optB88-vdW on rev-vdW-DF2 geometries gives an ordered monolayer of the carboxylic acid C13H23F3O2 (R-COOH → RCOO* + ½ H2, R = 12,12,12-trifluorododecyl) on bare Ru(0001) surface (packing density 3.97 molecules/nm², 1 per supercell) (remark: not checked against measurements; noisy by about 0.05 eV) a Φ_bare of 5.32 eV. HSE06 + Boltzmann transport with a constant relaxation time gives hexagonal YPdAl (P-62m) (r2SCAN structure) (remark: the same calculation in r2SCAN missed its lab check on Hall coefficients for a constant mean free path; may not be converged; so anisotropic that a polycrystal's value can lie far from the mean) an ordinary Hall effect (OHE) coefficient in a weak a-axis magnetic field at 295 K (negative for electrons) of 2.17 ×10⁻¹⁰ m³/C, an initial slope dρ_H/dB of the ordinary Hall resistivity at 295 K for B ∥ c (negative if electron-like) of 0.484 ×10⁻¹⁰ m³/C and a directional mean of the ordinary Hall coefficient for ωcτ ≪ 1 at 295 K (RH < 0 for electrons) of 1.61 ×10⁻¹⁰ m³/C. optB88-vdW//r2SCAN+rVV10 gives the reaction O-H* + HfCl4 → O-HfCl3* + HCl at a full inhibitor layer of ethanethiol (bound by EtSH + OH* → C2H5S* + H2O; 3.3 per nm²) on OH-terminated amorphous HfO2 (6.7 OH nm⁻²) (surface cell area 1.19 nm²) (remark: not checked against measurements; one patch of a glass that a learned potential made; the separated products may be too high) a net reaction energy with reactants and products at infinite separation of -0.62 eV. rev-vdW-DF2 predicts that scission of surface-bound BH2OH into surface-bound BH2 and OH on Mo(111) has a B–O distance in the transition state, breaking bond of 2.07 angstrom, a magnitude of the imaginary vibrational wavenumber at the saddle point, slab kept rigid of 336 cm-1, a Bader charge on the adsorbate in the transition state (net) of -1.07 e and a ΔZPE‡ (forward) of -0.06 eV. r²SCAN predicts that an O atom (bonded to 3 Ga; 3.33 Å from the defect) at an O vacancy (charge +2; the missing O was bonded to 2 In and 1 Zn; nearest metals Zn at 2.0 Å, In at 2.1 Å, In at 2.3 Å, Zn at 2.7 Å and Zn at 3.1 Å) in amorphous InGaZnO4 (a-InGaZnO4) (remark: such values missed their lab check; a learned potential made the glass) has a ¹⁷O NMR quadrupolar coupling parameter C_Q of 4.58 MHz and an asymmetry ηQ of the quadrupole coupling tensor of 0.40. HISS gives a dangling bond of N3≡Ga• type near the Al0.25Ga0.75N(0001)/Al2O3 interface (0.9 Å into the Al0.25Ga0.75N from interface 1, the Ga face, (0001), of Al0.25Ga0.75N against Al2O3, total charge 0, reaction: Ga-H + H′2 → Ga-H′ + HH′) (remark: one path at one site in one model; not checked against measurements) an energy of the initial state with respect to a lone neutral passivated site and a free H2 molecule of 0.89 eV, a TS energy vs. isolated neutral passivated site + H2(g) of 2.14 eV and an EFS relative to isolated neutral passivated site + H2(g) of 0.54 eV. HSE06 on r2SCAN geometries gives an O atom (neighbours Zn at 1.91 Å (which has 4 O), In at 2.20 Å (5 O), In at 2.21 Å (6 O), In at 2.26 Å (4 O); 1.77 Å from the defect) at an O vacancy (charge +1; the missing O was bonded to 1 In and 3 Zn; nearest metals Zn at 1.7 Å, In at 1.8 Å, Zn at 2.2 Å, Zn at 2.7 Å and In at 3.2 Å) in amorphous indium-zinc oxide (1:2 In:Zn) (remark: not checked against measurements; a learned potential made the glass; it may ionize in a larger cell; this form is never the stable one in HSE06) an isotropic ¹⁷O hyperfine constant a_iso of -109 MHz, a smallest-magnitude ¹⁷O A-tensor principal component of -100 MHz, an intermediate-magnitude principal value of the ¹⁷O hyperfine tensor of -100 MHz and a largest-magnitude principal value of the ¹⁷O hyperfine tensor of -129 MHz. ωB97X-D3(BJ) gives the gas-phase protolysis Ru(C2H5)Cp(CO)2 + HCl → Ru(C2H5)Cl(CO)2 + CpH a 298 K reaction entropy at 1 bar of 43.4 J/(mol K) and a ΔZPVE from reactants to products of 5.3 kJ/mol. ωB97M-V//PBE0-D3(BJ) predicts that the gas-phase reaction Ni(CO)3(PH3) → Ni(CO)3 + PH3 (remark: this method missed its lab check) has a bond dissociation energy at 298 K (as an enthalpy) of 83.6 kJ/mol, a G(products) − G(reactants) at 298 K and 1 bar of 41 kJ/mol, a G(products) − G(reactants) at 500 K and 1 bar of 10 kJ/mol and a G(products) − G(reactants) at 700 K and 1 bar of -20 kJ/mol. HSE06 on r2SCAN geometries predicts that a Ga atom (bonded to 5 O; 3.42 Å from the defect) at interstitial H (charge -1; as H on metal; nearest metals Ga at 1.5 Å, In at 2.3 Å, In at 2.5 Å, In at 3.3 Å and Ga at 3.4 Å) in amorphous In-Ga oxide (In:Ga = 3:1) (remark: such values missed their lab check; a learned potential made the glass; usually not the lowest form at this charge; includes a lasting rearrangement of the glass) has a nuclear quadrupole coupling constant C_Q of ⁷¹Ga of 15.5 MHz. binary-encounter-Bethe (BEB) theory on Hartree-Fock orbitals with an ωB97M-V threshold gives gaseous Si(iBu)F2 (name: difluoro(isobutyl)silicon) (remark: not checked against measurements) an electron-impact total ionization cross section (TICS) at 70 eV of 14.2 Å², an electron-impact total ionization cross section (TICS) at 100 eV of 14.2 Å², an electron-impact total ionization cross section (TICS) at 200 eV of 11.7 Å², an electron-impact total ionization cross section (TICS) at 500 eV of 7.11 Å² and an electron-impact total ionization cross section (TICS) at 1000 eV of 4.37 Å². RPBE on rescaled rev-vdW-DF2 geometries gives the Zn_Rh defect 4.3 Å below the Rh(111) surface (remark: the same calculation in rev-vdW-DF2 missed its lab check on pure metals) a Zn_Rh defect formation energy with chemical potentials from solid Zn and solid Rh of -0.28 eV.